Calculated properties

Q: What does r2SCAN give for a (11-20) slab of Zn2BeS3 (space group P3m1) (7.3 Å film)?
A: The avg. NN distance rNN is 2.166 Å, the extent of the slab's atomic coordinates along the surface normal is 6.074 Å and the minimum nearest-neighbour distance is 2.023 Å.

Task: estimate the rVV10 result for a freestanding sheet of WSeTe (space group P63mc) (3 layers).
Answer: avg. NN distance rNN 2.646 Å, vertical distance between the top and bottom atoms 17.26 Å and mean spacing of neighbouring layers 6.866 Å

Task: estimate the PBE result for a (11-20) slab of PbSiGe2 (space group R3m) (8.5 Å film).
Answer: avg. NN distance rNN 2.516 Å, extent of the slab's atomic coordinates along the surface normal 7.683 Å and minimum nearest-neighbour distance 2.426 Å

Q: What does PBEsol give for the (110) surface of β-Zn2V2O7 (space group C2/m) (10.1 Å film)?
A: The avg. NN distance rNN is 1.769 Å, the extent of the slab's atomic coordinates along the surface normal is 9.311 Å and the minimum nearest-neighbour distance is 1.707 Å.

Task: estimate the PBE result for a (11-20) slab of AlScO3 (space group R3c) (5.1 Å film).
Answer: avg. NN distance rNN 1.877 Å, extent of the slab's atomic coordinates along the surface normal 4.263 Å and minimum nearest-neighbour distance 1.788 Å

Task: estimate the PBE result for a (110) slab of AlRu2Ta (space group P4/mmm) (4.4 Å film).
Answer: avg. NN distance rNN 2.577 Å, extent of the slab's atomic coordinates along the surface normal 2.304 Å and minimum nearest-neighbour distance 2.566 Å

Task: estimate the PBEsol result for a (100) slab of Os2LuSi2 (space group I4/mmm) (4.1 Å film).
Answer: avg. NN distance rNN 2.506 Å, extent of the slab's atomic coordinates along the surface normal 2.912 Å and minimum nearest-neighbour distance 2.427 Å

Task: estimate the rVV10 result for a freestanding sheet of BN (space group P-6m2) (2 layers).
Answer: avg. NN distance rNN 1.453 Å, vertical distance between the top and bottom atoms 3.357 Å and mean spacing of neighbouring layers 3.356 Å

Task: estimate the PBE+D3(BJ) result for a sheet of HfSSe (space group C2/m) (1 layer).
Answer: avg. NN distance rNN 2.583 Å, vertical distance between the top and bottom atoms 3.249 Å, cell parameter a 3.670 Å and cell parameter along the b axis 6.343 Å

Task: estimate the PBE result for a (11-20) slab of Ga4YLi (space group P-6m2) (6.5 Å film).
Answer: avg. NN distance rNN 2.752 Å, extent of the slab's atomic coordinates along the surface normal 4.746 Å and minimum nearest-neighbour distance 2.647 Å

Q: What does PBE give for a (11-20) slab of WSiC2 (space group R3m) (4.7 Å film)?
A: The avg. NN distance rNN is 1.876 Å, the extent of the slab's atomic coordinates along the surface normal is 3.278 Å and the minimum nearest-neighbour distance is 1.809 Å.

Q: What does PBE give for the (111) surface of cubic SrF2 (space group Fm-3m) (16.9 Å film)?
A: The avg. NN distance rNN is 2.526 Å, the extent of the slab's atomic coordinates along the surface normal is 15.19 Å and the minimum nearest-neighbour distance is 2.516 Å.

Task: estimate the PBEsol result for a (001) slab of NiCoGeSi (space group P21/m) (11.7 Å film).
Answer: avg. NN distance rNN 2.285 Å, extent of the slab's atomic coordinates along the surface normal 10.47 Å and minimum nearest-neighbour distance 2.266 Å

Task: estimate the PBEsol result for a (110) slab of CaF2-type CoSi2 (9.4 Å film).
Answer: avg. NN distance rNN 2.285 Å, extent of the slab's atomic coordinates along the surface normal 7.515 Å and minimum nearest-neighbour distance 2.281 Å

Task: estimate the PBE result for a (110) slab of NbTaTiC3 (space group I4mm) (6.7 Å film).
Answer: avg. NN distance rNN 2.138 Å, extent of the slab's atomic coordinates along the surface normal 4.582 Å and minimum nearest-neighbour distance 2.081 Å

Task: estimate the PBE result for a (10-10) slab of ZnAu (space group P63/mmc) (10.5 Å film).
Answer: avg. NN distance rNN 2.641 Å, extent of the slab's atomic coordinates along the surface normal 8.674 Å and minimum nearest-neighbour distance 2.595 Å

Q: What does r2SCAN give for the (0001) surface of β-MoSi2 (space group P6222) (6.6 Å film)?
A: The avg. NN distance rNN is 2.512 Å, the extent of the slab's atomic coordinates along the surface normal is 4.446 Å and the minimum nearest-neighbour distance is 2.454 Å.

Task: estimate the PBEsol result for a (100) film of Pt2GeSi (about 10 Å thick ({110} on the underlying tetragonal axes), with Pb for the outermost Ge).
Answer: avg. NN distance rNN 2.465 Å, vertical distance between the top and bottom atoms 9.610 Å and distance from a substituted site to the nearest host atom in the film 2.717 Å

Q: What does PBE give for a (010) slab of ZrYbSi2 (space group Amm2) (4.1 Å film)?
A: The avg. NN distance rNN is 2.614 Å, the extent of the slab's atomic coordinates along the surface normal is 2.882 Å and the minimum nearest-neighbour distance is 2.408 Å.

Task: estimate the PBEsol result for a (110) slab of Al4PtCoRu2 (space group P4/mmm) (6.3 Å film).
Answer: avg. NN distance rNN 2.509 Å, extent of the slab's atomic coordinates along the surface normal 4.374 Å and minimum nearest-neighbour distance 2.397 Å

Q: What does PBE give for a (010) slab of Ga3PAs2 (space group Imm2) (6.0 Å film)?
A: The avg. NN distance rNN is 2.423 Å, the extent of the slab's atomic coordinates along the surface normal is 4.487 Å and the minimum nearest-neighbour distance is 2.396 Å.

Task: estimate the PBEsol result for a (001) slab of PbSe (about 9 Å thick, with Sn for the outermost Pb).
Answer: avg. NN distance rNN 2.911 Å, vertical distance between the top and bottom atoms 5.929 Å and distance from a substituted site to the nearest host atom in the film 2.858 Å

Task: estimate the PBEsol result for a (001) slab of CrB-type NiB (5.9 Å film).
Answer: avg. NN distance rNN 1.921 Å, extent of the slab's atomic coordinates along the surface normal 4.358 Å and minimum nearest-neighbour distance 1.787 Å

Q: What does PBE give for a (11-20) slab of WC-type NbN (space group P-6m2) (7.4 Å film)?
A: The avg. NN distance rNN is 2.144 Å, the extent of the slab's atomic coordinates along the surface normal is 5.719 Å and the minimum nearest-neighbour distance is 2.052 Å.